DFT results

[DD-RSH-CAM] Rb₂K₃AgO₂Te [Pmm2, no. 25], biaxially strained by +1% in the (100) plane: calculated VBM–CBM gap = 3.73 eV
[SevenNet-0 (machine-learned potential)] NaCuAl₂O₄ (sodium copper aluminum oxide) [R-3m, no. 166], 1/1 superlattice: formation energy = -2.19 eV per atom
[MS-B86bl] WTi2O6 [C2] (remark: doubtful: it includes the strain energy of another functional's geometry): formation energy = -2.33 eV per atom
[WC] Mn-Ni-Pt compound Mn₂NiPt₉ [P-3m1, no. 164]: net spin moment = 0.78 Bohr magnetons per atom